Calculated properties

formula	symmetry	functional	result
IrS2	Pnma	r2SCAN	mean Bader basin volume (Ir) 15.5 Å³; mean Bader basin volume (S) 17.5 Å³
orthorhombic WNiIr	#44	r2SCAN	mean Bader basin volume (W) 13.1 Å³; mean Bader basin volume (Ni) 10.8 Å³; mean Bader basin volume (Ir) 16.6 Å³
orthorhombic Ba2SrIn3	#65	r2SCAN	mean Bader basin volume (Ba) 31.4 Å³; mean Bader basin volume (Sr) 22.0 Å³; mean Bader basin volume (In) 45.7 Å³
spodiosite-type Ca2(AsO4)Cl	-	r2SCAN	mean Bader basin volume (Ca) 12.3 Å³; mean Bader basin volume (As) 7.5 Å³; mean Bader basin volume (O) 15.3 Å³; mean Bader basin volume (Cl) 30.1 Å³
orthorhombic VFe14Co	#65	r2SCAN	mean Bader basin volume (V) 10.1 Å³; mean Bader basin volume (Fe) 11.8 Å³; mean Bader basin volume (Co) 12.2 Å³
monoclinic Li2CaThTe4	#10	r2SCAN+rVV10	mean Bader basin volume (Li) 4.4 Å³; mean Bader basin volume (Ca) 14.5 Å³; mean Bader basin volume (Th) 23.7 Å³; mean Bader basin volume (Te) 48.0 Å³
rhombohedral Sc4Co2Rh	#166	r2SCAN	mean Bader basin volume (Sc) 12.1 Å³; mean Bader basin volume (Co) 25.5 Å³; mean Bader basin volume (Rh) 23.4 Å³
monoclinic CaY2PtO6	#14	r2SCAN	mean Bader basin volume (Ca) 10.7 Å³; mean Bader basin volume (Y) 12.7 Å³; mean Bader basin volume (Pt) 12.3 Å³; mean Bader basin volume (O) 13.0 Å³